- Ta2NbVS8 (Pmm2, orthorhombic): r²SCAN+D3(BJ) ΔE_f -1.24 eV per atom